Within scalar-relativistic r2SCAN, the Fe–Rh pair (neutral atoms, isolated) (lowest electronic state found) is found to have a highest occupied orbital energy (0.6 Å apart) of -3.67 eV, a highest occupied orbital energy (0.7 Å apart) of -4.31 eV, a highest occupied orbital energy (0.8 Å apart) of -4.41 eV, a highest occupied orbital energy (0.9 Å apart) of -4.47 eV, a highest occupied orbital energy (1 Å apart) of -3.55 eV and a highest occupied orbital energy (1.1 Å apart) of -3.69 eV.